Calculated properties

Compound; Space group; System; Functional; Remark; Result
Al1 Ga1 La2 O6; R-3; Zn substitutional on Ga, 1 in 4; PBE; -; "total magnetic moment per cell 0.996 μ_B; maximum local spin moment 0.079 μ_B"
Al1 Fe1 Mo1 (100) surface; I4mm; 4.2 Å film; RPBE; doubtful; WF 3.95 eV